InGaAl₄P₂As₄ (Cm), +1% isotropic strain within the (100) plane by r2SCAN meta-GGA → longest distance from In to its first shell of neighbours 2.627 Å, strain normal to the (100) plane -0.491 %